Simulation summary

Calculations on Be substituting for Si in B20 NiSi in P213 (25% Be) with DFT-LDA yield a density of states within about 0.4 eV of the Fermi level of 0.316 states/eV per atom.
With BEEF-vdW, we obtain for Co5Pd4Ni in P3m1 a density of states within about 0.4 eV of the Fermi level of 1.097 states/eV per atom, a spin polarisation near the Fermi level of -70.04 % and a largest spin moment on one atom of 1.976 μB.
Calculations on a substitutional Co atom (CoTa) in body-centered cubic Ta (site fraction 1/32) with optB88-vdW (remark: doubtful) yield a density of states within about 0.4 eV of the Fermi level of 1.233 states/eV per atom.
With r2SCAN meta-GGA, we obtain for a neutral vanadium-on-Ti antisite in TiV2Sb in P42/mmc (supercell of 32 atoms) a density of states within about 0.4 eV of the Fermi level of 1.102 states/eV per atom.
With HISS, we obtain for Sc4Rh2AuCu in R-3m a density of states within about 0.4 eV of the Fermi level of 0.421 states/eV per atom.
With r2SCAN+rVV10, we obtain for Rh2Pt in P-3m1 a density of states within about 0.4 eV of the Fermi level of 1.473 states/eV per atom.
Calculations on Mn incorporated on the Mg sublattice (MnMg) (9-fold site) in Ba3CaMg4 in P4/mmm (site fraction 1/16) with r2SCAN meta-GGA yield a density of states within about 0.4 eV of the Fermi level of 0.897 states/eV per atom, a spin polarisation near the Fermi level of -0.54 %, a net spin moment of the cell of 4.89 μB and a largest spin moment on one atom of 4.892 μB.
With DFT (PBEsol), we obtain for a neutral vacancy on the Y sublattice (VY) (next to 1 Sn and 5 Te) in Y5SnTe4 in I4/m (supercell of 30 atoms) a density of states within about 0.4 eV of the Fermi level of 0.379 states/eV per atom.
Calculations on Ge incorporated on the As sublattice (GeAs) in Nb3AsTe3 in P63/m (site fraction 1/6) with MGGAC yield a density of states within about 0.4 eV of the Fermi level of 0.408 states/eV per atom.
With DFT (PBEsol), we obtain for Cu incorporated on the Ag sublattice (CuAg) (site 1 of 3) in Pt3Ag5 in R-3m (site fraction 1/20) a density of states within about 0.4 eV of the Fermi level of 0.437 states/eV per atom.
Calculations on Sn incorporated on the In sublattice (SnIn) in Mg2RuIn in P63/mmc (site fraction 1/8) with DFT (PBEsol) yield a density of states within about 0.4 eV of the Fermi level of 0.549 states/eV per atom.
With SCAN+rVV10, we obtain for a neutral vacancy on the Ru sublattice (VRu) in Sc4RuInGa2 in R-3m (supercell of 32 atoms) a density of states within about 0.4 eV of the Fermi level of 0.442 states/eV per atom.
Calculations on MnNi3 in P63/mmc with optB88-vdW yield a density of states within about 0.4 eV of the Fermi level of 1.361 states/eV per atom, a spin polarisation near the Fermi level of 8.97 % and a largest spin moment on one atom of 3.010 μB. Experiment gives MnNi3 (Pm-3m) an ordered moment of 3.18 μB (for Mn, ordered alloy, average Mn moment).
With r2SCAN-L, we obtain for CaMgNiGe2 in I-4m2 a density of states within about 0.4 eV of the Fermi level of 0.498 states/eV per atom.
With HSE03, we obtain for MnPt7 in I4/mmm a density of states within about 0.4 eV of the Fermi level of 0.870 states/eV per atom and a largest spin moment on one atom of 4.449 μB.
With HSEsol, we obtain for a neutral Sn-on-Au antisite (SnAu) (4-fold site) in BaAu2AlSn in P4/nmm (supercell of 30 atoms) a density of states within about 0.4 eV of the Fermi level of 0.368 states/eV per atom.